## amorphous SiO2 surface with 4.1 OH nm⁻², etch step (*O)SiF3 + H2O(g) → *OH + SiF3(OH)(g) (H2O breaking the last Si-O back bond; once the site has reacted with 2 HF), at a site where one Si atom starts bonded to F at 1.57, F at 1.57, F at 1.57, O at 1.59 Å, 1.45 nm² cell
r2SCAN+rVV10 results
remark: not checked against measurements; one patch of a glass that a learned potential made; one site of one small amorphous model; the surface is metastable, as it has a lower form
adsorption energy before reaction (negative if bound): -0.86 eV
reaction energy (from the separated reactants to the separated products): 0.29 eV
reaction energy (from the separated reactants to the separated products, at the best site found): 0.24 eV
reaction energy (from the separated reactants to the adsorbed products, before desorption): -0.39 eV
desorption energy of the gaseous product: 0.68 eV

## 2×1-reconstructed Si(100) with each dimer atom terminated by one H, reaction Si-H* + Hf(OMe)4 → Si-Hf(OMe)3* + MeOH (ligand exchange on a hydrogen-ended surface), 1.18 nm² cell
r2SCAN+rVV10 results
remark: not checked against measurements
adsorption energy before reaction (negative if bound): -0.49 eV
reaction energy (from the separated reactants to the separated products): 0.78 eV
reaction energy (from the separated reactants to the adsorbed products, before desorption): -0.08 eV
desorption energy of the gaseous product: 0.85 eV